{"formula": "α-cristobalite SiO2(101) with 4.9 single silanols per nm²", "case": "band of the Si-O stretch of OH bonded to Si (mixed with the bend of OH bonded to Si; one mode per cell) at the reacting site after the step O-Hf(OMe)3* → O-HfH(OMe)2* + H2C=O (earlier: Hf(OMe)4 monomer binds at O-H and loses OMe as MeOH), 1.6 nm² cell", "xc": "rev-vdW-DF2", "remark": "such values missed their lab check in r2SCAN+rVV10; the product may have lower forms", "harmonic wavenumber [cm⁻¹]": 904}
{"formula": "amorphous Si3N4 with surface NH2 (4.3 nm⁻²) and NH (4.3 nm⁻²)", "case": "band of the symmetric N-H stretch of NH2 bonded to Si (2 modes per cell) at the reacting site before the step N-H* + Hf(NMe2)4 → N-Hf(NMe2)3* + HNMe2, 1.2 nm² surface cell", "xc": "PBEsol", "remark": "such values missed their lab check in r2SCAN+rVV10; one small patch, and a learned potential made the glass", "intensity-weighted harmonic frequency ΣI_iω_i/ΣI_i [cm⁻¹]": 3405}
{"formula": "ferroelectric orthorhombic hafnia", "case": "N_{O}-Mg_{Hf}, charge +3, at a 3-fold site of O, C1 symmetry, local vibrational mode: the 2nd highest of 3, an asymmetric O-N-O stretch", "xc": "HSE06 at r²SCAN's lattice", "remark": "its lab check passed, but had no case like this", "harmonic wavenumber [cm⁻¹]": 1381}
{"formula": "a-InGaZnO4 with 6.9 surface OH sites per nm²", "case": "band of the O-H stretch of weakly hydrogen-bonded OH bonded to two Zn (one mode per cell) at the reacting site after the step O-H* + HfCl4 → O-HfCl3* + HCl, 1.2 nm² surface cell", "xc": "PBEsol", "remark": "such values missed their lab check in r2SCAN+rVV10; one small patch, and a learned potential made the glass; the product may have lower forms", "harmonic wavenumber [cm⁻¹]": 3537}